Computed values

monoclinic HfO2 (P21/c), Mg on Hf's site next to interstitial Cu, charge 0, spin 1/2, about C1 symmetry, nucleus: Hf with 7 O at 2.00 to 2.28 Å, 3.77 Å from the atom with the most spin by hybrid DFT (HSE06) (remark: hardly checked against measurements for such a metal; the isotropic part lacks core polarization) → Hf-177 isotropic HFCC 4.03 MHz, axial part (A∥ − A_iso)/2 of the ¹⁷⁷Hf hyperfine tensor 0.76 MHz